Q: What does r2SCAN give for HgInF [No. 129]?
A: The nearest neighbours (In–F) is 2.43 Å and the nearest neighbours (Hg–Hg) is 3.34 Å.